{"formula": "rock-salt AgCl", "sg": "Fm-3m", "case": "(110) surface, 9.6 Å film", "xc": "PBE+D3", "remark": "doubtful: it includes the strain energy of another functional's geometry", "surface energy per unit area [J/m2]": 0.54}
{"formula": "ordered K0.5Rb1.5SeBr3Cl3", "sg": "R3m", "xc": "r²SCAN+rVV10", "remark": "doubtful: it includes the strain energy of another functional's geometry", "alloy formation enthalpy from the R-3m parent compounds K2SeBr3Cl3 and Rb2SeBr3Cl3 [meV atom⁻¹]": 0.389}
{"formula": "gallium(III) antimonide", "xc": "PBEsol", "mean atomic volume [Å^3/atom]": 28.5}
{"formula": "In2GaAs3", "sg": "P3m1", "case": "(11-20) surface, 4.2 Å film", "xc": "PBEsol", "computed band gap E_g [eV]": 1.52}
{"formula": "Hf2ZrSe3Te3", "sg": "P3m1", "xc": "LDA", "DOS near E_F (about ±0.4 eV) [states/eV per atom]": 0.240}
{"formula": "ordered Hf0.6Zr0.4N", "sg": "C2/m", "case": "v_N[0] defect (next to 3 Hf and 3 Zr), cell size N_atoms = 30", "xc": "r²SCAN+rVV10", "DOS near E_F (about ±0.4 eV) [states/eV per atom]": 0.311}
{"formula": "Al3PAs2 (100) surface", "sg": "I-4m2", "case": "4.0-Å-thick slab", "xc": "r²SCAN", "surface energy per unit area [J/m2]": 0.73}
{"formula": "zinc-blende germanium carbide", "xc": "PBE", "ω_max(Γ) of the simulation cell [cm-1]": 726.9}
{"formula": "WMo4", "sg": "Fmmm", "case": "(010) surface, 8.9 Å film", "xc": "PBEsol", "surface energy per unit area [J/m2]": 3.21}
{"formula": "ordered CsAl0.5Ga0.5S2", "sg": "C2", "xc": "rev-vdW-DF2", "remark": "doubtful: it includes the strain energy of another functional's geometry", "alloy formation enthalpy from the C2/c parent compounds CsGaS2 and CsAlS2 [meV atom⁻¹]": 1.669}
{"formula": "β-AlGaO3 (100) surface", "case": "17.7-Å-thick slab", "xc": "PBEsol", "valence band maximum below the vacuum level [eV]": 7.11}
{"formula": "lithium carbide (LiC)", "sg": "Immm", "case": "(010) surface plane, 16.9-Å-thick slab", "xc": "PBE+D3(BJ)", "remark": "doubtful: it includes the strain energy of another functional's geometry", "surface energy per unit area [J/m2]": 1.11}
{"formula": "calcium difluoride", "sg": "Fm-3m", "case": "Cl_F defect, substituted fraction x = 1/32", "xc": "r²SCAN", "energy of substitution [eV]": 3.49}
{"formula": "ordered Hf0.5Ti0.5O2 (100) surface", "sg": "C2/m", "case": "12.2-Å-thick slab", "xc": "B3LYP", "electron affinity χ [eV]": 2.81}
{"formula": "yttrium scandium fluoride (YSc2F9)", "sg": "P-3m1", "xc": "PBE", "remark": "doubtful", "orientationally averaged effective hole mass (harmonic average) [m0]": 3.604}
{"formula": "ordered LiTa0.75Nb0.25O3", "sg": "R3", "xc": "PBE", "remark": "doubtful: it includes the strain energy of another functional's geometry", "alloy formation enthalpy from the R3c parent compounds LiNbO3 and LiTaO3 [meV atom⁻¹]": 1.598}